We ran DFT-PBEsol on the (100) surface plane of RbAgHgTe₂ [C2/m] (20.6 Å thick film) and found that its calculated smallest direct gap is 0.369 eV.